According to HSE, a Zr dopant on a Si site in alpha-Si3N4 (on the 6c site with 4 N neighbours at a mean 1.74 Å) has a distance from the Zr atom to its nearest neighbour, N (charge 0) of 1.98 Å, a displacement of the Zr atom from the lattice site (charge 0) of 0.15 Å, a distance from the Zr atom to its nearest neighbour, N (charge -1) of 2.00 Å, a displacement of the Zr atom from the lattice site (charge -1) of 0.28 Å, a distance from the Zr atom to its nearest neighbour, N (charge -3) of 2.06 Å and a displacement of the Zr atom from the lattice site (charge -3) of 0.32 Å.

According to HSE, Zr on B's site in Al7BN8 in Cm (an ordered alloy) has a distance from the Zr atom to its nearest neighbour, N (charge -2) of 2.08 Å and a displacement of the Zr atom from the lattice site (charge -2) of 0.32 Å.

At the r²SCAN level, a Zr dopant on an In site in Al7 In1 N8 in Cm, monoclinic (an ordered alloy) shows a distance from the Zr atom to its nearest neighbour, N (charge +1) of 2.03 Å, a displacement of the Zr atom from the lattice site (charge +1) of 0.05 Å, a distance from the Zr atom to its nearest neighbour, N (charge 0) of 2.05 Å and a displacement of the Zr atom from the lattice site (charge 0) of 0.14 Å.

According to DD-RSH-CAM, a Zr dopant on a Ga site in Al7 Ga1 N8 in Cm, monoclinic (an ordered alloy) has a distance from the Zr atom to its nearest neighbour, N (charge +1) of 2.02 Å, a displacement of the Zr atom from the lattice site (charge +1) of 0.07 Å, a distance from the Zr atom to its nearest neighbour, N (charge 0) of 2.04 Å, a displacement of the Zr atom from the lattice site (charge 0) of 0.23 Å, a distance from the Zr atom to its nearest neighbour, N (charge -1) of 2.13 Å and a displacement of the Zr atom from the lattice site (charge -1) of 0.36 Å.

At the DD-RSH-CAM level, a Zr dopant on an Al site in Al3 N4 Y1 in Cm, monoclinic (an ordered alloy, on the 2a site with 4 N neighbours at a mean 1.95 Å) shows a distance from the Zr atom to its nearest neighbour, N (charge +1) of 2.01 Å, a displacement of the Zr atom from the lattice site (charge +1) of 0.17 Å, a distance from the Zr atom to its nearest neighbour, N (charge 0) of 2.08 Å and a displacement of the Zr atom from the lattice site (charge 0) of 0.21 Å.